First-principles data

Calculations on the zirconium beryllium silicide ZrBeSi (P6_3/mmc, #194) with CHGNet 0.3.0 (machine-learned potential) yield an atomic volume of 14.8 A^3/atom. With PET-OMat-S (machine-learned potential), we obtain for Ni3Cu3Al2 intermetallic (R-3m, #166) an atomic volume of 11.8 A^3/atom.